Calculated properties

C on Ga's site with added H near the interface of Si3N4 on the polar faces of GaN, 0.5 Å into the GaN from interface 1, the Ga face, (0001), of GaN against Si3N4 / HISS (remark: one site in one model; includes a wider rearrangement of the stack; the same calculation in HSE06 missed its lab check) / E$_{t}$ − E$_{v}$ (+2/0), GaN 2.61 eV / E$_{t}$ − E$_{v}$ (0/-1), GaN 3.79 eV / E$_{t}$ − E$_{v}$ (-1/-2), GaN 4.02 eV